r²SCAN molecular dynamics run on rearranged form of amorphous Si3N4 with F and NH, one impact of a neutral 50 eV Ar atom, incident along the normal, on a line that passes 1.77 Å from H 0.7 Å above the top and 1.30 Å from N at the top, slab at 0 K (remark: not checked against measurements; one trajectory, not a mean; a learned potential made the glass) finished: exit angle of the reflected Ar (from the normal) = 8 degrees, scattering angle of the reflected Ar (from its incident direction) = 172 degrees
r²SCAN molecular dynamics run on (0001) surface of graphite, one impact of a neutral 5 eV Ar atom, incident at 60° from the normal, on a line that passes 1.79 Å from C at the top and 1.37 Å from C at the top, slab at 0 K (remark: not checked against measurements; one trajectory, not a mean) finished: exit angle of the reflected Ar (from the normal) = 67 degrees, scattering angle of the reflected Ar (from its incident direction) = 53 degrees